Simulation summary

1. AgCuCdSnSe2S2 in P1, triclinic: LDA alloy formation enthalpy from the I-4 parent compounds AgCuCdSnSe4 and AgCuCdSnS4 0.816 meV per atom